Relaxed structures from a DFT study of interstitial C near the interface of SiO2 on 4H-SiC(1-100)

They can include metastable forms and reference structures, such as a clean host or a free molecule. Learned potentials proposed many of the starting structures, and made any amorphous part.

A periodic cell (C81H4O69Si112, charge -2), relaxed in r2SCAN:
266
Lattice="12.3112 0 0 0 10.0772 0 -0.1149 0.7693 25.09" pbc="T T T"
C 4.591 7.196 0.136
Si 7.615 5.166 0.176
Si 4.516 5.284 0.165
C 7.753 7.071 0.18
C 1.471 7.18 0.22
H 3.013 10.029 0.15
Si 10.732 5.142 0.347
Si 1.463 5.289 0.296
C 10.73 7.034 0.368
C 6.06 4.58 1.034
Si 6.148 7.775 1.036
Si 12.275 2.647 1.142
Si 6.076 2.695 1.121
Si 3.009 2.783 1.105
C 9.135 4.54 1.119
Si 3.037 7.764 1.116
C 6.147 9.658 1.136
Si 9.162 2.695 1.212
C 12.285 4.534 1.159
C 3.017 4.678 1.166
Si 9.195 7.759 1.186
Si 12.264 7.758 1.179
C 3.021 9.632 1.174
C 12.211 9.636 1.173
C 9.168 9.654 1.158
Si 1.477 0.194 2.025
Si 4.571 0.204 2.004
C 1.508 2.087 2.007
C 4.531 2.103 1.982
C 7.608 2.088 2.048
Si 7.64 0.191 2.076
Si 10.698 0.185 2.08
C 10.72 2.08 2.051
C 6.124 7.119 2.83
Si 6.085 5.22 2.864
Si 9.153 5.213 2.91
Si 12.258 5.2 2.94
Si 3.019 5.251 2.935
C 3.028 7.139 2.898
C 9.178 7.109 2.931
C 12.26 7.101 2.931
Si 1.487 2.706 3.801
Si 4.543 2.711 3.785
Si 7.618 2.707 3.816
Si 10.712 2.703 3.821
C 1.486 4.596 3.823
C 4.559 4.602 3.786
C 7.614 4.596 3.786
C 10.699 4.591 3.799
Si 1.486 7.748 3.816
Si 7.633 7.738 3.804
Si 10.716 7.733 3.828
Si 4.576 7.754 3.77
C 1.472 9.636 3.795
C 4.57 9.642 3.776
C 7.636 9.626 3.824
C 10.701 9.621 3.827
Si 3.022 0.184 4.68
Si 6.091 0.187 4.7
Si 9.169 0.181 4.723
Si 12.245 0.184 4.702
C 3.017 2.081 4.675
C 6.079 2.083 4.675
C 9.164 2.08 4.689
C 12.253 2.082 4.683
C 4.563 7.124 5.549
Si 1.471 5.226 5.608
Si 4.552 5.228 5.575
Si 7.618 5.229 5.581
Si 10.699 5.225 5.589
C 1.476 7.12 5.588
C 7.626 7.12 5.575
C 10.704 7.115 5.59
C 3.017 9.631 6.438
Si 3.004 2.701 6.462
Si 6.077 2.704 6.459
Si 9.162 2.705 6.472
Si 12.241 2.701 6.472
C 3.016 4.593 6.475
C 6.079 4.594 6.454
C 9.161 4.597 6.464
C 12.231 4.592 6.475
Si 3.023 7.744 6.473
Si 6.09 7.75 6.473
Si 9.165 7.747 6.487
Si 12.24 7.745 6.491
C 6.088 9.636 6.463
C 9.168 9.633 6.481
C 12.234 9.631 6.455
C 1.465 2.072 7.334
C 4.542 2.082 7.322
C 7.618 2.081 7.335
C 10.697 2.088 7.346
Si 1.468 10.246 7.334
Si 4.54 10.259 7.358
Si 7.627 10.261 7.369
Si 10.712 10.262 7.388
Si 6.07 5.231 8.237
C 3.026 7.106 8.245
C 6.089 7.123 8.24
Si 3.013 5.221 8.274
Si 9.161 5.236 8.258
Si 12.215 5.224 8.271
C 9.163 7.126 8.258
C 12.222 7.108 8.259
C 1.462 9.581 9.047
Si 1.447 2.694 9.126
Si 4.525 2.704 9.099
Si 7.608 2.704 9.116
Si 10.693 2.709 9.138
C 1.446 4.587 9.126
C 7.606 4.596 9.085
Si 1.469 7.731 9.117
Si 7.624 7.757 9.148
C 4.523 9.63 9.111
C 7.628 9.639 9.14
C 10.731 9.646 9.146
C 4.559 4.598 9.163
C 10.676 4.606 9.186
Si 4.559 7.753 9.151
Si 10.697 7.77 9.175
C 3.003 2.066 9.947
C 6.053 2.07 9.95
C 9.145 2.08 9.986
C 12.212 2.1 9.998
Si 2.905 10.251 10.027
Si 6.051 10.259 9.991
Si 9.198 10.269 10.025
Si 0.058 10.284 10.097
Si 7.595 5.239 10.839
Si 1.439 5.217 10.909
C 1.467 7.107 10.889
C 4.58 7.132 10.949
C 7.625 7.14 10.931
Si 4.575 5.217 10.992
Si 10.685 5.251 11.009
C 10.685 7.155 10.987
Si 2.929 2.642 11.727
Si 6.005 2.665 11.708
Si 9.164 2.675 11.762
Si 12.241 2.672 11.813
C 6.156 4.548 11.848
C 2.969 4.554 11.755
C 9.075 4.561 11.757
Si 2.995 7.748 11.786
Si -0.038 7.783 11.803
Si 6.106 7.812 11.835
C 2.864 9.621 11.786
C 6.035 9.679 11.763
C 9.199 9.692 11.817
C 1.438 10.412 11.767
C 12.228 4.597 11.906
Si 9.145 7.824 11.853
C 0.027 9.632 11.858
C 1.438 1.73 12.415
C 7.559 2.113 12.591
Si 7.595 10.328 12.638
C 4.481 2.097 12.656
C 10.68 2.072 12.66
Si 4.433 10.274 12.683
Si 10.794 10.283 12.79
O 8.653 4.953 13.134
O 3.148 6.929 13.225
O -0.055 7.055 13.285
Si 2.955 5.322 13.44
Si 7.114 4.443 13.51
O 6.358 7.493 13.467
O 8.949 7.562 13.487
Si 0.064 5.458 13.594
H 10.682 2.49 13.675
O 7.297 2.83 13.852
H 4.587 9.789 14.07
O 1.534 5.126 14.183
O 7.575 9.732 14.162
Si 1.27 1.484 14.338
Si 4.049 2.835 14.298
O 4.073 4.5 14.279
Si 7.644 8.108 14.312
O 10.746 9.793 14.372
O 2.027 9.989 14.43
O 2.568 2.457 14.769
O 11.378 5.12 14.831
O 6.57 5.066 14.869
O 4.949 2.392 15.566
O 2.932 7.825 15.77
Si 1.9 9.108 15.752
O 7.689 7.848 15.913
Si 11.24 9.44 15.877
O 0.345 8.632 15.95
Si 11.466 4.703 16.389
Si 6.266 5.229 16.443
O 11.045 3.146 16.514
O 5.258 6.505 16.554
O 10.049 8.594 16.59
O 11.389 0.592 16.916
Si 4.119 7.599 16.857
Si 4.505 2.934 17.026
O 0.644 4.888 17.045
O 7.755 5.275 17.015
O 2.373 10.057 17.015
O 3.147 3.811 17.145
Si 8.58 8.353 17.205
O 4.78 9.081 17.158
O 10.402 5.536 17.277
Si 11.761 2.035 17.439
O 5.658 4.017 17.351
O 1.02 2.38 17.665
Si 1.674 3.858 17.775
Si 3.763 10.191 17.831
O 7.854 9.649 17.936
O 4.383 1.605 17.96
Si 8.962 5.566 18.003
O 3.329 7.187 18.227
O 8.704 7.158 18.346
O 11.149 2.2 18.938
O 8.909 4.392 19.149
O 1.865 4.268 19.339
O 3.459 9.655 19.341
Si 8.063 10.214 19.469
Si 3.438 8.046 19.591
O 9.638 9.831 19.622
O 7.923 1.799 19.759
O 4.888 7.67 20.187
Si 8.6 3.258 20.294
O 11.747 8.19 20.309
O 7.05 9.322 20.447
Si 11.336 2.185 20.531
O 2.141 7.682 20.464
Si 10.721 9.396 20.729
Si 1.257 4.342 20.826
O 0.465 5.761 20.977
Si 0.663 7.37 21.025
O 11.578 0.662 21.058
O 9.941 2.798 21.084
O 0.236 3.11 21.062
Si 6.169 8.071 21.076
O 7.015 6.699 21.264
O 7.819 4.174 21.431
O 2.48 4.171 21.915
O 9.723 8.951 21.917
Si 7.85 5.635 22.165
O 9.295 6.402 22.365
O 0.625 7.887 22.547
O 5.521 8.374 22.527
Si 9.409 7.885 23.055
O 2.927 8.96 23.099
Si 2.742 4.517 23.471
Si 1.393 8.785 23.63
Si 4.467 8.933 23.598
O 4.088 5.431 23.74
O 7.328 5.456 23.702
O 0.749 10.298 23.667
O 4.934 10.508 23.722
O 7.621 0.899 23.837
O 10.469 0.869 23.87
O 1.446 5.42 23.882
O 8.022 8.235 23.877
H 10.678 5.491 24.029
O 10.674 8.133 24.042
Si 11.96 1.031 24.548
Si 6.147 1.123 24.539
O 2.849 3.266 24.542
Si 9.045 1.204 24.585
O 5.94 2.733 24.725
O 12.195 2.651 24.747
O 9.053 2.827 24.796

A periodic cell (C81H4O69Si112, charge -2), relaxed in r2SCAN:
266
Lattice="12.3112 0 0 0 10.0772 0 -0.1149 0.7693 25.09" pbc="T T T"
Si 7.641 5.18 0.196
Si 4.532 5.296 0.166
C 7.775 7.084 0.194
C 1.495 7.194 0.228
C 4.604 7.209 0.164
H 3.034 10.041 0.154
Si 1.485 5.304 0.301
Si 10.761 5.16 0.354
C 10.756 7.052 0.374
C 6.08 4.596 1.036
Si 6.171 7.791 1.049
Si 6.099 2.709 1.119
Si 12.302 2.663 1.142
Si 3.032 2.798 1.106
C 9.166 4.558 1.126
Si 3.056 7.78 1.135
C 6.171 9.674 1.137
Si 9.192 2.713 1.211
C 0 4.551 1.164
C 3.039 4.692 1.168
Si 9.224 7.778 1.196
Si 12.292 7.776 1.187
C 3.045 9.648 1.18
C 9.201 9.672 1.155
C 12.242 9.653 1.169
Si 1.503 0.213 2.031
Si 4.595 0.222 2.008
C 1.533 2.106 2.011
C 4.555 2.121 1.982
C 7.635 2.106 2.039
C 10.75 2.099 2.05
Si 7.671 0.209 2.068
Si 10.733 0.204 2.08
C 6.157 7.138 2.841
Si 6.112 5.24 2.868
Si 9.189 5.234 2.916
Si 12.292 5.222 2.946
Si 3.048 5.271 2.941
C -0.013 7.122 2.938
C 9.219 7.131 2.941
C 3.057 7.158 2.912
Si 1.515 2.729 3.807
Si 4.57 2.732 3.787
Si 7.649 2.729 3.806
Si 10.747 2.727 3.82
C 1.516 4.619 3.831
C 4.587 4.623 3.79
C 7.645 4.617 3.782
C 10.735 4.615 3.805
Si 1.52 7.771 3.831
Si 4.607 7.776 3.781
Si 7.672 7.76 3.807
Si 10.762 7.758 3.839
C 7.676 9.646 3.812
C 10.749 9.645 3.829
C 1.504 9.658 3.801
C 4.598 9.663 3.781
Si -0.021 0.211 4.719
Si 3.048 0.209 4.69
Si 6.132 0.21 4.684
Si 9.211 0.206 4.705
C 3.043 2.105 4.68
C 6.112 2.104 4.662
C 9.195 2.104 4.674
C 12.284 2.109 4.691
Si 1.507 5.255 5.619
Si 4.585 5.252 5.581
Si 7.656 5.253 5.577
Si 10.743 5.254 5.595
C 1.519 7.148 5.606
C 4.6 7.149 5.563
C 7.672 7.144 5.577
C 10.766 7.145 5.608
Si 6.114 2.727 6.442
C 6.118 4.617 6.447
C 6.144 9.658 6.436
Si 3.034 2.729 6.468
Si 9.198 2.736 6.451
Si 12.275 2.737 6.478
C 3.05 4.623 6.485
C 9.199 4.625 6.456
C 12.269 4.631 6.494
Si -0.009 7.781 6.529
Si 3.062 7.774 6.496
Si 6.134 7.774 6.475
Si 9.22 7.774 6.481
C -0.016 9.666 6.486
C 3.046 9.658 6.452
C 9.225 9.658 6.457
C 1.491 2.116 7.35
C 4.582 2.1 7.299
C 7.661 2.105 7.311
C 10.723 2.124 7.334
Si 4.592 10.272 7.323
Si 7.686 10.287 7.326
Si 1.526 10.291 7.399
Si 10.754 10.3 7.37
Si 6.114 5.251 8.228
Si 9.201 5.264 8.245
C 6.145 7.138 8.244
Si 3.044 5.254 8.287
Si 12.261 5.274 8.294
C 3.066 7.142 8.276
C -0.003 7.165 8.323
C 9.231 7.152 8.25
C 4.608 9.62 9.039
Si 1.467 2.742 9.146
Si 4.565 2.728 9.065
Si 7.651 2.728 9.087
Si 10.71 2.754 9.122
C 7.649 4.615 9.073
Si 7.693 7.771 9.127
C 7.718 9.652 9.078
C 10.766 9.676 9.134
C 1.478 4.644 9.156
C 4.602 4.621 9.15
C 10.704 4.654 9.19
Si 1.566 7.803 9.227
Si 4.609 7.763 9.16
Si 10.754 7.801 9.187
C 1.542 9.671 9.172
C 3.043 2.114 9.891
C 6.103 2.072 9.892
Si 6.15 10.261 9.89
C 9.175 2.114 9.983
C 12.202 2.146 9.989
Si 9.234 10.305 10.015
Si -0.012 10.329 10.06
Si 3.116 10.328 10.089
Si 7.632 5.245 10.827
Si 1.485 5.273 10.945
C 7.713 7.139 10.908
Si 4.614 5.208 10.985
Si 10.699 5.327 11.008
C 4.659 7.114 10.974
C 10.758 7.233 11.011
C 1.624 7.204 11.057
Si 6.042 2.652 11.644
C 6.199 9.648 11.638
Si 2.916 2.683 11.652
C 3.011 4.541 11.72
Si 9.182 2.711 11.764
Si 12.218 2.809 11.803
C 6.178 4.531 11.818
C 9.094 4.596 11.777
Si 6.202 7.799 11.781
C 9.232 9.727 11.813
C 12.216 4.704 11.886
Si 0.048 7.88 11.863
Si 9.198 7.86 11.861
C 0.028 9.788 11.877
Si 4.475 10.243 12.031
Si 3.234 7.553 12.129
C 1.327 0.544 12.219
C 1.39 2.036 12.345
C 4.523 1.985 12.498
C 7.578 2.118 12.563
Si 7.631 10.34 12.603
C 10.687 2.129 12.687
Si 10.779 10.339 12.791
C 3.636 9.069 13.147
O 8.618 4.969 13.156
O -0.025 7.114 13.337
O 3.42 6.526 13.43
O 6.392 7.487 13.418
Si 7.077 4.417 13.482
Si 2.919 4.993 13.482
O 8.973 7.601 13.504
Si 0.036 5.499 13.585
H 10.669 2.584 13.686
Si 2.255 10.127 13.663
O 7.289 2.811 13.83
H 4.25 8.707 13.974
O 7.559 9.748 14.135
Si 4.048 2.318 14.214
O 1.461 5.028 14.18
Si 7.631 8.125 14.291
O 3.758 3.933 14.353
O 10.808 9.769 14.364
O 2.846 1.28 14.587
O 1.281 9.32 14.657
O 6.376 4.978 14.806
O 11.332 5.175 14.823
O 4.967 2.147 15.54
O 7.532 7.842 15.893
Si 11.088 9.362 15.91
O 2.562 7.413 16.02
Si 1.476 8.632 16.077
O 12.227 8.245 16.349
O 11.079 3.116 16.415
Si 11.417 4.705 16.363
Si 6.133 5.09 16.393
O 5.092 6.337 16.528
O 9.744 8.844 16.611
O 11.549 0.598 16.727
Si 4.403 2.774 16.921
O 7.63 5.203 16.949
Si 3.93 7.369 16.913
O 3.058 3.699 16.992
O 4.503 8.914 16.997
O 0.581 4.879 17.068
O 2.062 9.745 17.132
O 10.288 5.465 17.24
Si 8.349 8.363 17.223
O 5.56 3.848 17.289
Si 11.741 2.013 17.394
O 0.984 2.364 17.67
Si 1.647 3.842 17.748
O 4.111 1.453 17.835
Si 3.541 10.018 17.762
Si 8.834 5.516 17.942
O 7.622 9.602 18.037
O 8.57 7.11 18.28
O 3.363 6.997 18.387
O 11.055 2.124 18.854
O 8.784 4.36 19.106
O 1.913 4.271 19.298
O 3.44 9.544 19.313
Si 7.99 10.186 19.534
O 9.569 9.768 19.596
Si 3.445 7.964 19.676
O 7.883 1.773 19.809
Si 8.562 3.248 20.294
O 4.891 7.654 20.293
O 11.726 8.161 20.318
Si 11.313 2.166 20.448
O 2.129 7.655 20.533
O 7.033 9.322 20.572
Si 10.685 9.37 20.7
Si 1.269 4.328 20.782
O 0.246 3.079 20.922
O 11.542 0.647 20.983
O 9.95 2.821 21.018
O 0.452 5.733 20.957
Si 0.638 7.345 21.054
Si 6.178 8.047 21.17
O 7.038 6.681 21.292
O 7.838 4.166 21.459
O 2.458 4.16 21.91
O 9.718 8.959 21.92
Si 7.883 5.627 22.194
O 9.324 6.407 22.376
O 0.611 7.875 22.57
O 5.548 8.321 22.624
Si 9.427 7.893 23.068
O 2.941 8.954 23.102
Si 2.747 4.529 23.466
Si 1.403 8.785 23.635
Si 4.472 8.937 23.638
O 4.094 5.446 23.733
O 7.363 5.454 23.725
O 0.763 10.302 23.653
O 4.955 10.512 23.72
O 7.645 0.914 23.838
O 10.495 0.89 23.86
O 1.459 5.438 23.881
O 8.042 8.24 23.887
H 10.71 5.512 24.036
O 10.692 8.157 24.048
Si 11.986 1.045 24.545
Si 6.168 1.133 24.539
O 2.862 3.282 24.54
Si 9.072 1.221 24.584
O -0.086 2.665 24.744
O 5.956 2.744 24.722
O 9.084 2.845 24.793

A periodic cell (C81H4O69Si112, charge +1, net moment 1 μB), relaxed in r2SCAN:
266
Lattice="12.3112 0 0 0 10.0772 0 -0.1149 0.7693 25.09" pbc="T T T"
C 4.575 7.198 0.134
Si 7.596 5.171 0.173
Si 4.502 5.286 0.169
C 7.729 7.076 0.19
C 1.454 7.184 0.224
H 2.997 10.038 0.154
Si 10.714 5.147 0.345
Si 1.447 5.293 0.297
C 10.71 7.038 0.377
C 6.047 4.583 1.04
Si 6.129 7.781 1.035
Si 6.062 2.698 1.123
Si 12.26 2.655 1.146
Si 2.994 2.788 1.119
C 9.118 4.547 1.124
Si 3.02 7.77 1.109
C 6.132 9.663 1.141
Si 9.149 2.703 1.217
C 12.267 4.54 1.162
C 3.001 4.683 1.174
Si 9.177 7.766 1.189
Si 12.246 7.766 1.175
C 3.006 9.639 1.178
C 12.196 9.644 1.179
C 9.155 9.66 1.164
Si 1.46 0.203 2.023
Si 4.556 0.212 2.001
C 1.491 2.094 2.021
C 4.518 2.11 1.995
Si 7.628 0.197 2.073
Si 10.684 0.193 2.08
C 7.597 2.093 2.059
C 10.707 2.087 2.063
C 6.107 7.125 2.836
Si 6.073 5.225 2.861
Si 9.14 5.219 2.908
Si 12.241 5.208 2.935
Si 3.003 5.26 2.934
C 3.009 7.148 2.9
C 9.161 7.115 2.94
C 12.239 7.108 2.931
Si 1.469 2.716 3.803
Si 4.531 2.72 3.785
Si 7.61 2.714 3.819
Si 10.699 2.711 3.825
C 1.467 4.605 3.83
C 4.544 4.61 3.791
C 7.603 4.602 3.796
C 10.686 4.598 3.811
Si 7.618 7.744 3.799
Si 10.7 7.739 3.823
Si 1.462 7.757 3.801
Si 4.559 7.763 3.757
C 1.453 9.645 3.803
C 7.626 9.631 3.831
C 10.688 9.628 3.838
C 4.553 9.651 3.783
Si 3.002 0.198 4.669
Si 6.082 0.196 4.685
Si 9.158 0.189 4.72
Si 12.229 0.194 4.701
C 3 2.092 4.686
C 6.069 2.09 4.683
C 9.156 2.087 4.714
C 12.237 2.091 4.705
C 4.543 7.135 5.545
Si 1.452 5.237 5.6
Si 4.539 5.238 5.563
Si 7.61 5.233 5.578
Si 10.687 5.232 5.591
C 1.444 7.132 5.582
C 7.611 7.126 5.584
C 10.686 7.122 5.6
Si 6.075 2.715 6.448
Si 2.993 7.759 6.427
C 2.992 9.649 6.447
Si 2.991 2.72 6.454
Si 9.159 2.711 6.488
Si 12.225 2.719 6.478
C 3 4.607 6.476
C 6.068 4.602 6.455
C 9.155 4.601 6.483
C 12.22 4.607 6.5
Si 9.15 7.749 6.482
Si 6.069 7.755 6.452
Si 12.215 7.751 6.486
C 6.083 9.642 6.459
C 9.16 9.636 6.496
C 12.217 9.64 6.476
C 4.535 2.097 7.318
Si 1.442 10.282 7.331
Si 4.539 10.281 7.311
C 1.447 2.099 7.354
C 7.61 2.083 7.354
C 10.699 2.095 7.402
Si 7.62 10.269 7.356
Si 10.695 10.271 7.389
Si 6.061 5.231 8.221
C 2.97 7.133 8.193
C 6.054 7.124 8.237
Si 2.994 5.241 8.252
Si 9.155 5.228 8.265
Si 12.21 5.234 8.288
C 9.139 7.123 8.27
C 12.192 7.125 8.286
Si 1.435 2.72 9.128
Si 4.535 2.725 9.072
Si 7.607 2.704 9.123
C 7.595 4.588 9.089
Si 7.589 7.748 9.122
Si 1.444 7.763 9.093
Si 4.492 7.758 9.068
C 1.424 9.649 9.094
C 4.542 9.637 9.069
C 7.626 9.634 9.139
Si 10.698 2.718 9.193
C 1.451 4.61 9.166
C 4.545 4.618 9.159
C 10.68 4.609 9.228
Si 10.652 7.749 9.198
C 10.694 9.638 9.182
C 2.999 2.065 9.917
Si 2.99 10.248 9.905
C 6.043 2.078 9.965
C 9.141 2.075 10.037
Si 6.072 10.276 9.96
C 12.247 2.108 10.12
Si 9.161 10.268 10.059
Si 12.233 10.281 10.065
Si 7.577 5.197 10.833
Si 1.497 5.268 10.939
C 7.534 7.099 10.909
C 1.557 7.201 10.88
C 4.318 7.197 10.867
Si 4.548 5.257 10.963
Si 10.681 5.258 11.042
C 10.62 7.15 11.039
C 2.921 7.835 11.478
Si 3.001 2.656 11.639
Si 5.947 7.815 11.626
C 2.964 9.434 11.581
Si 5.983 2.637 11.738
C 6.11 9.661 11.74
Si 9.161 2.678 11.809
C 3.032 4.569 11.8
C 9.075 4.556 11.776
Si 12.249 7.772 11.787
Si -0.053 2.745 11.946
C 6.119 4.548 11.862
Si 8.993 7.814 11.907
C 12.24 9.622 11.877
C 9.16 9.681 11.875
C -0.039 4.665 11.957
H 2.888 7.528 12.515
Si 4.472 10.029 12.547
C 4.439 1.894 12.627
C 7.54 2.134 12.636
Si 1.553 10.172 12.593
C 1.572 1.998 12.653
Si 7.601 10.348 12.698
C 10.689 2.066 12.754
Si 10.732 10.253 12.834
O 8.654 4.958 13.141
O -0.042 7.142 13.303
Si 7.104 4.474 13.518
Si 3.19 5.183 13.547
O 8.488 7.574 13.487
Si 0.187 5.556 13.615
O 4.132 6.488 13.719
H 10.62 2.478 13.772
O 7.243 2.862 13.892
O 2.057 2.4 13.995
Si 4.602 8.015 14.015
O 1.94 9.726 14.137
Si 3.717 2.515 14.194
O 1.724 5.464 14.152
O 7.627 9.902 14.274
O 4.017 4.098 14.407
O 10.876 9.673 14.395
Si 7.617 8.319 14.65
O 11.55 5.128 14.844
O 6.613 5.229 14.836
O 6.025 7.962 14.766
O 3.417 8.049 15.516
O 4.216 1.901 15.587
Si 2.028 9.122 15.619
O 0.555 8.514 15.916
Si 11.458 9.401 15.907
O 8.148 7.932 16.091
Si 11.533 4.727 16.411
Si 6.291 5.154 16.419
O 11.207 3.147 16.505
O 11.931 0.714 16.553
O 5.262 6.378 16.771
O 2.537 10.108 16.78
Si 4.368 2.83 16.93
O 5.703 3.719 16.883
O 10.375 8.779 16.919
Si 4.312 7.641 16.961
O 3.175 3.905 17.123
O 0.678 4.981 17.113
O 7.677 5.299 17.174
O 10.355 5.508 17.172
O 4.902 9.12 17.322
Si 11.933 2.039 17.431
Si 8.871 8.429 17.45
O 1.144 2.484 17.749
Si 1.741 3.987 17.852
Si 3.78 10.225 17.853
O 4.352 1.644 18.048
Si 8.993 5.556 18.047
O 7.95 9.669 18.014
O 3.191 7.323 18.078
O 8.903 7.144 18.477
O 11.205 1.947 18.86
O 8.995 4.35 19.143
O 3.249 9.676 19.279
O 1.986 4.426 19.381
Si 3.325 8.068 19.548
Si 8.071 10.228 19.563
O 9.648 9.823 19.688
O 7.932 1.802 19.827
O 4.822 7.73 20.063
Si 8.652 3.251 20.32
O 11.694 8.131 20.342
O 2.076 7.605 20.417
Si 11.4 2.1 20.468
O 7.018 9.305 20.458
Si 1.289 4.342 20.841
Si 10.728 9.371 20.794
O 0.319 3.053 20.876
O 10.033 2.768 21.013
O 0.422 5.71 21.033
Si 6.099 8.047 21.033
Si 0.614 7.32 21.056
O 11.635 10.691 21.08
O 6.923 6.656 21.216
O 7.88 4.181 21.434
O 2.473 4.136 21.946
O 9.697 9.003 21.97
Si 7.817 5.653 22.151
O 9.239 6.456 22.333
O 5.427 8.328 22.469
O 0.615 7.88 22.556
Si 9.364 7.909 23.074
O 2.901 8.971 23.096
Si 2.736 4.505 23.496
Si 1.374 8.792 23.636
Si 4.443 8.925 23.586
O 7.308 5.472 23.693
O 0.729 10.301 23.673
O 4.947 10.485 23.706
O 7.614 0.908 23.839
O 4.081 5.42 23.752
O 10.457 0.881 23.875
O 1.439 5.415 23.89
O 7.973 8.251 23.888
H 10.651 5.503 24.024
O 10.638 8.134 24.053
Si 6.138 1.122 24.535
Si 11.946 1.041 24.551
Si 9.034 1.214 24.587
O 2.837 3.256 24.566
O 5.921 2.731 24.733
O 12.185 2.66 24.755
O 9.042 2.837 24.804
